Calculated properties

ordered Hf$_{0.8}$Ti$_{0.2}$Si (Immm, #71)
functional: PET-OMat-S (machine-learned potential)
lowest zone-centre optic mode frequency (negative when imaginary): 17.48 1/cm